crystal & symmetry & system & theory & calculated direct band gap [eV] \\
\hline
ordered Sn0.2Si0.8C & R3m & sheared by +2.25% between the [1-100] and [0001] axes & PBE & 2.577 \\